interstitial H in a stack of monoclinic HfO2(010) between W(110) electrodes with 5.6 more O per nm², 1.3 Å from the electrode's outer plane at interface 1, 9.4×10¹³ per cm² by LAK (remark: one site in one model) → ΔN_Bader of the electrode due to the defect (positive for electrons gained) -0.52, qB(H), the net Bader charge -0.56 e
interstitial O in a stack of amorphous Al2O3 between TaN(001) electrodes with 4.8 more O per nm², 2.0 Å from the electrode's outer plane at interface 2, 8.0×10¹³ per cm² by LAK (remark: one site in one model; the defect moves or rebonds away from this site) → ΔN_Bader of the electrode due to the defect (positive for electrons gained) -0.81, qB(O), the net Bader charge -1.22 e
niobium on hafnium's site in a stack of monoclinic HfO2(010) sandwiched between TiN(001) electrodes with 3.7 more oxygen atoms per nm², 2.9 Å from the electrode's outer plane at interface 1, at a site bonded to 6 O, 9.4×10¹³ per cm² by PBEsol (remark: one site in one model) → ΔN_Bader of the electrode due to the defect (positive for electrons gained) 0.38, qB(Nb), the net Bader charge 2.70 e
O vacancy in a stack of orthorhombic Hf0.5Zr0.5O2 between TiN(111) electrodes, 1.4 Å from the electrode's outer plane at interface 2, at a site bonded to 2 Hf + 3 Ti, 6.3×10¹³ per cm² by HSE06 (remark: one site in one model; run without spin) → ΔN_Bader of the electrode due to the defect (positive for electrons gained) 0.72